[EAM (force field)] Fe2CoAl (space group P4/mmm, tetragonal), strained +4.5% in shear between [110] and [001] (remark: doubtful: it relaxed to a cell whose proportions differ from the given one's by over 8%): energy relative to the unstrained cell = 7.196 meV/atom, shear stress = 4.122 GPa
[PBE] Ba4BiSb (space group Cmcm, orthorhombic): density of states within about 0.4 eV of the Fermi level = 0.615 states/eV per atom, energy relative to the I4mm order = 0.630 meV/atom
[r2SCAN] Ti2CuAl3 (space group Cm, monoclinic), +1.5% (010) biaxial strain: density of states within about 0.2 eV of the Fermi level = 0.694 states/eV per atom, energy relative to the unstrained cell = 3.497 meV/atom, mean in-plane stress, positive in tension = 2.401 GPa
[HSE06] ordered Ga0.8Al0.2N (space group I-4m2, tetragonal): calculated smallest direct gap = 3.211 eV [experiment: Ga0.8Al0.2N (alloy, P63mc): optical gap = 3.88 eV (film, n-type, on sapphire, from transmission cut-off near 320 nm, nominal composition, optical transmission)]